First-principles data

formula & space group & method & remark & energy of mixing from ScN and ScAs in the Fm-3m structure [meV/atom] \\
\hline
Sc2AsN & P4/mmm & r2SCAN & doubtful: the cell and its end members may not have kept one structure & 569.3 \\
Sc4As3N & Pm-3m & PET-OMAD-S (machine-learned potential) & doubtful: the cell and its end members may not have kept one structure & 353.2 \\